First-principles data

Compound  System  Method  Remark  Result
I-4 Zr3Te(110) on P-4m2 Si3Ge(112) [diamond structure (110)]  -  r2SCAN+rVV10 with HSE06 band edges  this method failed a lab check: a barrier's change between two metals on one substrate  Schottky barrier to the conduction band 0.39 eV; Schottky barrier to the valence band 0.43 eV
In$_{0.6875}$Al$_{0.3125}$As/Al$_{0.1875}$Ga$_{0.8125}$As$_{0.375}$Sb$_{0.625}$ (substrate: InAs(001))  -  HSE06 with spin–orbit coupling  -  valence band offset ΔE$_v$ (positive if lower in Al$_{0.1875}$Ga$_{0.8125}$As$_{0.375}$Sb$_{0.625}$) -0.480 eV; calculated band gap of In$_{0.6875}$Al$_{0.3125}$As 0.749 eV
Nb$_2$Se on top of O-terminated diamond(111)  -  r2SCAN with HSE06 band edges  this method failed its lab check  Schottky barrier to the conduction band 3.03 eV; Schottky barrier to the valence band 2.26 eV
Ge(111)/Sc$_2$O$_2$S(0001)  -  r2SCAN+rVV10  -  interfacial work of separation 0.69 J/m2; shortest interatomic distance across the interface 1.98 Å; interfacial dipole shift 0.77 eV
SiC(110) [F-43m]/BaMg$_2$Sb$_2$(0001)  -  r2SCAN+rVV10 with HSE06 band edges  -  valence band offset ΔE$_v$ (positive if lower in BaMg$_2$Sb$_2$) -1.04 eV; conduction band offset ΔE$_c$ (positive if lower in BaMg$_2$Sb$_2$) 0.02 eV
GaN/a-Zn$_{0.6}$Ba$_{0.4}$O interface  -  r2SCAN with hybrid band edges  a learned potential made the glass  valence band offset (VBO, barrier for holes) 0.292 eV
TiSi(101)/Si(001) interface with Y substituted for Ti  1.69·10¹⁴ at./cm²  DFT (r2SCAN)  another sort of site lies lower; an idealized interface; this method failed its lab check  Schottky barrier height for electrons 0.38 eV; φ$_B$,p 0.40 eV
LaP(100)/Ba$_2$In$_2$O$_5$(100)  -  r2SCAN+rVV10  -  shortest interatomic distance across the interface 2.13 Å